First-principles data

Within r2SCAN+U and HSE06, NiO$_{6}$PdY$_{2}$ [No. 14] is found to have a static dielectric constant of 15.6.
MgSe$_{2}$Zn [No. 156] was studied in r2SCAN and r2SCAN+rVV10, where its static dielectric constant equals 8.1.
Within r2SCAN and r2SCAN+rVV10, Ba$_{6}$SSe$_{2}$Te$_{3}$ [No. 12] is found to have a static dielectric constant of 11.9.
Within r2SCAN and HSE06, α-MnS is found to have a static dielectric constant of 22.6. In the lab, it shows a static permittivity of 20 (α).
Within r2SCAN and r2SCAN+rVV10, Ba3Te2Se [P-3m1] is found to have a static dielectric constant of 11.5.
Within r2SCAN and r2SCAN+rVV10, HgMgTe$_{2}$ [No. 160] is found to have a static dielectric constant of 13.3.
Cs$_{2}$PdSb$_{2}$ [No. 63] was studied in r2SCAN and r2SCAN+rVV10, where its static dielectric constant equals 12.1.
Within DFT (r2SCAN), B$_{4}$O$_{12}$Sc$_{3}$Y [No. 2] is found to have a static dielectric constant of 13.8.
CaO$_{4}$Y [No. 8] was studied in r2SCAN and HSE06, where its static dielectric constant equals 9.0.
Within DFT (r2SCAN), svyatoslavite (Al$_{2}$CaO$_{8}$Si$_{2}$) is found to have a static dielectric constant of 6.0. When Al2CaO8Si2 (anorthite, P-1) is measured, the static permittivity is 7.14 (298 K).
Within r2SCAN+U and HSE06, Ca$_{2}$MnNbO$_{6}$ [No. 14] is found to have a static dielectric constant of 29.4.
Within r2SCAN+U and HSE06, GaMnO$_{6}$Ta [No. 102] is found to have a static dielectric constant of 24.2.
Fe2TiO5 [C2/c] was studied in r2SCAN+U and HSE06, where its static dielectric constant equals 47.5.
Within DFT (r2SCAN), Cu4P3Se4 [P-1] is found to have a static dielectric constant of 12.5.
Within DFT (r2SCAN), SrLa2S2F4 [I4/mmm] is found to have a static dielectric constant of 13.7.
Within r2SCAN and HSE06, CuF$_{6}$Si [No. 2] is found to have a static dielectric constant of 5.3.